Calculated properties

A (001) slab of orthorhombic YThSi2 (Pmma) was studied in r²SCAN (remark: on the Th side of (001)), where its barrier to splitting gaseous N2 in r2SCAN equals 0.00 eV. A (21-1) slab of monoclinic TaMoB2 (P2_1/m) was studied in r²SCAN (remark: on (21−1), next to Ta), where its barrier to splitting gaseous N2 in r2SCAN equals 0.28 eV. A (100) slab of monoclinic Sr5In (P2_1/c) was studied in r²SCAN (remark: on (100), with the saddle 0.19 eV below the gas), where its barrier to splitting gaseous N2 in r2SCAN equals 0.00 eV. The (0001) surface of CaYGa4 (P6/mmm) was studied in r²SCAN (remark: on the Ca side of (0001), next to Ca and Ga), where its barrier to splitting gaseous N2 in r2SCAN equals 0.46 eV, its barrier to splitting adsorbed N2 in r2SCAN equals 1.51 eV, its transition-state energy for splitting N2 in r2SCAN equals 0.46 eV and its energy of N2's fragments side by side in r2SCAN equals -1.19 eV.